Calculated properties

r²SCAN with HSE06 band edges gives a strontium dopant on a silver site in AgCuIn2S4 (No. 121) a transition level ε(+/0) measured from the VBM of 1.07 eV and a donor ionization energy (+/0) of 0.01 eV.
r²SCAN+rVV10 with HSE06 band edges gives a cesium-site vacancy in CsDyS4 (No. 125) (remark: 4f levels left out) an acceptor ionization energy (0/-) of 0.08 eV and a transition level ε(0/-) measured down from the CBM of 1.91 eV.